Compound & Case & Method & Remark & Result \\
\hline
AlMe2Cl adsorbed on bare β-Si3N4(0001) & coverage 0.67 per nm², intact & r2SCAN+rVV10 & not checked against measurements; the surface is metastable, as it has a lower form; at best metastable, as a reacted form is lower in r2SCAN+rVV10 & adsorption energy (against half a free [AlMe2Cl]2 molecule) -3.46 eV \\
AlMe3 adsorbed on hydroxylated hexagonal La2O3(0001), with 10.0 OH per nm² & coverage 0.83 per nm², intact & ωB97M-V//r2SCAN+rVV10 & not checked against measurements; one of several forms of this termination; the surface is metastable, as it has a lower form; a bond of the surface opens & adsorption energy (against half a free Al2Me6 molecule) -1.90 eV \\
one Ar atom on free-standing monolayer h-BN with a single B vacancy & - & HSE06-D3(BJ) on r2SCAN+rVV10 geometries & r2SCAN+rVV10 missed its lab check on the few such cases measured & adsorption energy (in its physisorption well, negative if bound) -0.090 eV \\
AlMe2Cl adsorbed on Ru(0001), with a full layer of H in fcc hollows & coverage 0.99 per nm², intact & rev-vdW-DF2 & not checked against measurements & adsorption energy (against half a free [AlMe2Cl]2 molecule) 0.14 eV \\